First-principles data

the gas-phase dissociative electron attachment e⁻ + Zr(MeCp)2Me → Zr(MeCp)2 + CH3⁻ was studied in B2GP-PLYP-D3(BJ)//ωB97X-D3(BJ) (remark: not checked against measurements), where its thermochemical threshold Eth(0 K) equals 3.05 eV. Within ωB97M-V//ωB97X-D3(BJ), dissociative ionization of gas-phase SiHFBrI by electron impact to give SiHBrI⁺ + F + 2e⁻ (remark: not checked against measurements) is found to have a thermochemical threshold Eth(0 K) of 13.87 eV. Within CCSD(T)//ωB97X-D3(BJ), the gas-phase dissociative ionization e⁻ + NFBr2 → NFBr⁺ + Br + 2 e⁻ (remark: not checked against measurements) is found to have a thermochemical threshold Eth(0 K) of 11.46 eV. Within r2SCAN-D4//ωB97X-D3(BJ), the gas-phase ion-pair formation e⁻ + InMe(SiMe3) → InMe⁻ + SiMe3⁺ + e⁻ (remark: not checked against measurements) is found to have a thermochemical threshold Eth(0 K) of 7.09 eV. the gas-phase ion-pair formation e⁻ + Hdmap → (CH3)2NCH2C(CH3)OH⁺ (rearranged) + H⁻ + e⁻ (parent molecule: 1-dimethylamino-2-propanol) was studied in CCSD(T)//ωB97X-D3(BJ) (remark: not checked against measurements), where its thermochemical threshold Eth(0 K) equals 8.05 eV. the gas-phase dissociative ionization e⁻ + AcOtBu → (CH3)3COCO + CH3⁺ + 2 e⁻ (parent molecule: tert-butyl acetate) was studied in ωB97M-V//ωB97X-D3(BJ), where its thermochemical threshold Eth(0 K) equals 13.71 eV. the reaction B(SiH3)Cl2(g) + e⁻ → BCl2⁺(g) + SiH3⁻(g) + e⁻ was studied in PBE0-D3(BJ)//ωB97X-D3(BJ) (remark: not checked against measurements), where its thermochemical threshold Eth(0 K) equals 9.67 eV. Within PBE0-D3(BJ)//ωB97X-D3(BJ), the gas-phase dissociative ionization e⁻ + Ru(acac)2(CO)2 → Ru(acac)2(CO)⁺ + CO + 2 e⁻ (acac: acetylacetonato) (remark: not checked against measurements) is found to have a thermochemical threshold Eth(0 K) of 8.55 eV. Within CCSD(T)//ωB97X-D3(BJ), the gas-phase ion-pair formation e⁻ + AlH2Et → AlHEt⁺ + H⁻ + e⁻ (remark: not checked against measurements) is found to have a thermochemical threshold Eth(0 K) of 9.40 eV. the gas-phase DEA channel HfCl3(NCO) + e⁻ → HfCl3⁻ + NCO was studied in PBE0-D3(BJ)//ωB97X-D3(BJ) (remark: not checked against measurements), where its thermochemical threshold Eth(0 K) equals 4.21 eV. the gas-phase dissociative ionization e⁻ + CpH → Cp⁺ + H + 2 e⁻ (parent molecule: cyclopentadiene) was studied in B2GP-PLYP-D3(BJ)//ωB97X-D3(BJ) (remark: this method's mean absolute error is over its lab check's limit), where its thermochemical threshold Eth(0 K) equals 11.59 eV. the gas-phase ion-pair formation e⁻ + IrCp(C2Me2) → IrCp⁻ + MeC≡CMe⁺ + e⁻ (C2Me2: 2-butyne) was studied in PBE0-D3(BJ)//ωB97X-D3(BJ) (remark: not checked against measurements), where its thermochemical threshold Eth(0 K) equals 12.47 eV. the reaction SnF(NH2)3(g) + e⁻ → SnF(NH2)2⁺(g) + NH2⁻(g) + e⁻ was studied in r2SCAN-D4//ωB97X-D3(BJ) (remark: not checked against measurements), where its thermochemical threshold Eth(0 K) equals 9.98 eV. Within PBE0-D3(BJ)//ωB97X-D3(BJ), electron-impact dissociative attachment of VF5 gas forming VF4 and F⁻ (remark: not checked against measurements; a structure keeps a stray imaginary mode) is found to have a thermochemical threshold Eth(0 K) of -0.70 eV. Within r2SCAN-D4//ωB97X-D3(BJ), the F⁺ + Co + 2e⁻ channel in the electron ionization of gas-phase CoF (remark: not checked against measurements; a ground state's spin is unsure) is found to have a thermochemical threshold Eth(0 K) of 22.22 eV. the SiHI2 + F⁺ + 2e⁻ channel in the electron ionization of gas-phase SiHFI2 was studied in B2GP-PLYP-D3(BJ)//ωB97X-D3(BJ) (remark: not checked against measurements), where its thermochemical threshold Eth(0 K) equals 23.60 eV.